Simulation summary

formula, space group, method, result
Ca3 O12 Sr1 W2 Zn2, P1, DFT-LDA, computed bandgap energy 3.01 eV
La-Gd-Pt-Bi compound La3GdPt4Bi4, P-43m, DFT (PBE), highest spin magnetic moment among all atomic sites 6.958 μB